DFT results

sodium nickel oxide in Cmcm, AFM, alternating (010) planes
functional: LDA
net moment: 0.00 μB per atom

Fe<sub>7</sub>Co in Cmmm
functional: GGA-PBE
net moment: 2.22 μB per atom